Computed values

Compound & Functional & Remark & TS Si···H distance (bond cleavage) [angstrom] & TS imaginary mode frequency with a frozen slab (absolute value) [cm^-1] & Total net Bader charge of the adsorbed species in the TS geometry [e] & ZPVE correction to the forward barrier height [eV] \\
\hline
SiH2F2* → SiHF2* + H* on Mo(110) & rev-vdW-DF2 & it probably has a faster way to split & 1.92 & 346 & -0.80 & -0.04 \\